Simulation summary

With r²SCAN, we obtain for BaLa2TiN4 in Cmcm, #63 (remark: has imaginary modes; without LO-TO splitting) a highest Γ-point phonon frequency of 764 cm⁻¹. Calculations on K2ZnO2 in Ibam, #72 with r²SCAN (remark: without LO-TO splitting) yield a highest Γ-point phonon frequency of 496 cm⁻¹.